Q: What does DFT (PBEsol) give for a neutral Ge-site vacancy (V_{Ge}) in orthorhombic Au4ZnGe in No. 70 (36-atom cell)?
A: The mean outward NN displacement Δr around the defect is -0.066 Å and the max. displacement of host atoms is 0.129 Å.

Q: What does MACE-MPA-0 (machine-learned potential) give for trigonal In2AlAs3 (10-10) in No. 164 (13.6 Å film)?
A: The surface energy per unit area is 0.3 J m⁻².